Computed values

V2PdC (space group R-3m) by r²SCAN => mean Bader effective charge QB of V 1.30 e, mean Bader effective charge QB of Pd -0.81 e, mean Bader effective charge QB of C -1.80 e
Bi1 Rb3 S3 (space group P213, no. 198) by r²SCAN+rVV10 => ⟨V_Bader⟩(Rb) 28.3 Å^3, ⟨V_Bader⟩(Bi) 33.0 Å^3, ⟨V_Bader⟩(S) 38.2 Å^3
Au4 Cu2 Y1 (space group I4/mmm, no. 139) by r²SCAN => ⟨V_Bader⟩(Y) 14.4 Å^3, ⟨V_Bader⟩(Cu) 12.3 Å^3, ⟨V_Bader⟩(Au) 21.0 Å^3
Al2 Ga1 Pd1 Sc4 (space group R-3m, no. 166) by r²SCAN => EFG tensor eigenvalue Vzz for Pd 1.54 ×10²¹ V/m², asymmetry parameter η of the Pd EFG tensor 0.00, absolute value of eQV_zz/h at the palladium nucleus 24.6 MHz, maximum palladium nuclear quadrupole resonance (NQR) frequency 7.39 MHz, EFG tensor eigenvalue Vzz for Ga -0.69 ×10²¹ V/m², asymmetry parameter η of the Ga EFG tensor 0.00
Ge1 Ni4 P3 Sr2 (space group P4mm, no. 99) by r²SCAN => incompressibility 66 GPa
CuHgPO4 (space group C2/m) by r²SCAN => EFG tensor eigenvalue Vzz for Cu -8.67 ×10²¹ V/m², asymmetry parameter η of the Cu EFG tensor 0.07, absolute value of eQV_zz/h at the copper nucleus 46.1 MHz, maximum copper nuclear quadrupole resonance (NQR) frequency 23.1 MHz, EFG tensor eigenvalue Vzz for P 1.67 ×10²¹ V/m², asymmetry parameter η of the P EFG tensor 0.55
In4 Rb1 (space group I4/mmm, no. 139) by r²SCAN => intraband plasma frequency 4.47 eV, rms electron group velocity at EF 9.07 ×10⁵ m/s, ρ0λ product 23.3 ×10⁻¹⁶ Ω m², minimum plasma frequency 2.64 eV, ωp,max 5.14 eV, ρ0λ along the best axis 18.0 ×10⁻¹⁶ Ω m²
ScInPo2 (space group R-3m) by r²SCAN+rVV10 => formation energy -0.7 eV/atom
Pd3 Sb2 Sn1 (space group P21/m, no. 11) by r²SCAN => L* (CIELAB colour) 82, a* value 1, b* value 5, C* 5
O9 P2 Si1 V1 (space group P4/ncc, no. 130) by r²SCAN+U => density of states effective mass for electrons 13 m0, effective density of states at the conduction band edge at 300 K 1.2e+21 cm⁻³, energy separation to the next conduction band of the same spin 0.00 eV, valence-band density-of-states effective mass 21 m0, effective density of states in the valence band at 300 K 2.5e+21 cm⁻³, valence-band separation Ev1 − Ev2 within the VBM spin channel 0.00 eV
K2LiScCl6 (space group P21/c) by r²SCAN+rVV10 => EFG tensor eigenvalue Vzz for K 0.73 ×10²¹ V/m², asymmetry parameter η of the K EFG tensor 0.68, absolute value of eQV_zz/h at the potassium nucleus 1.07 MHz, maximum potassium nuclear quadrupole resonance (NQR) frequency 0.574 MHz, EFG tensor eigenvalue Vzz for Li -0.007 ×10²¹ V/m², asymmetry parameter η of the Li EFG tensor 0.47
Ca2Au7Ga (space group P-4m2) by r²SCAN => spectral width of the hyperbolic regime 0.00 eV, ⟨ε2^inter⟩ (800–2500 nm) 44
ordered YIr2Ge0.5Si1.5 (space group P-4m2, no. 115) by r²SCAN => spectral width of the hyperbolic regime 0.00 eV, ⟨ε2^inter⟩ (800–2500 nm) 31
Au1 Ge5 Se4 (space group I4/mmm, no. 139) by r²SCAN => optical absorption per unit volume of a small spherical particle in water between 400 and 700 nm 8.2 μm²/μm³, optical absorption per unit volume of a small spherical particle in water between 700 and 1350 nm 2.4 μm²/μm³
LuGa3 (space group Pm-3m) by r²SCAN => ⟨V_Bader⟩(Lu) 14.6 Å^3, ⟨V_Bader⟩(Ga) 19.2 Å^3
ordered Ba0.5Sr0.5Sb2 (space group Pm, no. 6) by r²SCAN+rVV10 => reflectance dip wavelength 610 nm, R at the reflectance dip 43 %
Bi2 Co1 Ir1 Zr2 (space group Pm, no. 6) by r²SCAN => energy offset between the first and second valence bands 0.00 eV
Hf3 In1 Ti2 (space group Cmmm, no. 65) by r²SCAN => formation energy -0.1 eV/atom
La5YIn3 (space group P63/mcm) by r²SCAN => volume dependence of the magnetic moment, ∂ln m/∂ln V 5.64, bulk modulus 39.5 GPa
In2 N1 Ti6 (space group P-3m1, no. 164) by r²SCAN => volume dependence of the magnetic moment, ∂ln m/∂ln V 2.87, bulk modulus 118 GPa
Te2 Y7 Zn2 (space group Imm2, no. 44) by r²SCAN => mean Bader effective charge QB of Y 1.21 e, mean Bader effective charge QB of Zn -2.47 e, mean Bader effective charge QB of Te -1.76 e
Br1 I5 Li6 (space group C2/m, no. 12) by r²SCAN+rVV10 => atomic volume 26 Å3/atom
RbDyW2O8 (space group P-3m1) by r²SCAN => W–O nearest-neighbor distance 1.74 Å, Dy–O nearest-neighbor distance 2.24 Å, Rb–O nearest-neighbor distance 3.03 Å
Ga1 S1 (space group R-3m, no. 166) by r²SCAN+rVV10 => elastic constant C11 119 GPa, elastic constant C12 33.5 GPa, elastic constant C13 10.8 GPa, elastic constant C33 37.3 GPa, elastic constant C44 10.8 GPa, elastic constant C14 0.4 GPa
Au4 Ba2 Ge5 (space group Fmmm, no. 69) by r²SCAN => PDOS(EF) of barium 5d orbitals per eV per atom of Ba 0.56, PDOS(EF) of gold 5d orbitals per eV per atom of Au 0.15, PDOS(EF) of germanium 4s orbitals per eV per atom of Ge 0.069, PDOS(EF) of germanium 4p orbitals per eV per atom of Ge 0.60
La3 Pt1 Rh8 (space group R-3m, no. 166) by r²SCAN => real part ε1 of the complex permittivity for 633 nm light -11, imaginary permittivity ε″ at 633 nm 28
Cu1 In3 Ir2 Mg3 (space group P-62m, no. 189) by r²SCAN => real part ε1 of the complex permittivity for 633 nm light -13, imaginary permittivity ε″ at 633 nm 15
Ag1 F12 Hg6 (space group R-3, no. 148) by r²SCAN => Hg–F nearest-neighbor distance 2.29 Å, Ag–F nearest-neighbor distance 2.40 Å
Rb1 S4 Sb1 Sr1 (space group P21/m, no. 11) by r²SCAN+rVV10 => energy above hull (E_hull) 14 meV/atom, crystal binding energy relative to isolated atoms 3.77 eV/atom, crystallographic density Dx 3.38 g/cc, SOC-corrected formation energy -1.211 eV/atom
O8 Rb8 Rh3 (space group C2/m, no. 12) by HSE06 => max. abs. magnetic moment per Rh atom (within atomic spheres) 0.75 μ_B, max. abs. magnetic moment per O atom (within atomic spheres) 0.16 μ_B
ordered BaZr0.125Ti0.875O3 (space group I4mm, no. 107) by r²SCAN shifted to the HSE06 gap => n∞ 2.21, electronic contribution to the dielectric constant 4.88, index of refraction at 589 nm 2.28, zero-frequency electronic birefringence Δn(0) 0.038, birefringence at 589 nm 0.056, νd 22
Ga4 La1 Pt2 Rh1 (space group R-3m, no. 166) by r²SCAN => reflectance (λ = 450 nm) 44 %, reflectance (λ = 550 nm) 47 %, reflectance (λ = 633 nm) 49 %, reflectance (λ = 650 nm) 51 %